Simulation summary

## cesium mercury thallium selenide (CsHg2TlSe4) (I222)
hybrid DFT (HSE06) results
strong-absorption onset (α = 10 μm⁻¹): 2.759 eV
reflectivity at 589 nm: 21.97 %
real refractive index (589 nm): 2.764
Im(ñ) at 589 nm: 0.006
real refractive index (193 nm): 1.680
Im(ñ) at 193 nm: 1.237

## AuIn2Sn2Sb (R-3m), (11-20) surface, 5.4 Å film
DFT (r2SCAN) results
remark: doubtful
N(E) within ~0.2 eV of EF: 0.543 states/eV per atom